Calculated properties

Task: estimate the r²SCAN+rVV10 result for a surface Hf atom (bonded to 7 O; 1.6 Å below the adsorbate-free surface's top heavy atom) beside intact adsorbed SiH2(NMe2)2 on surface-hydroxylated m-HfO₂(1̄11) (2.3 OH_t and 2.3 OH_br per nm²) (surface concentration Γ = 0.76 nm⁻²) (remark: a bond of the surface opens).
Answer: shortest bond length Hf-O 2.01 Å and longest bond length Hf-O 2.26 Å